Simulation summary

(11-20)-oriented MgLa2SnO6 surface in R-3, 5.7 Å film
functional: r2SCAN
electron affinity: 2.78 eV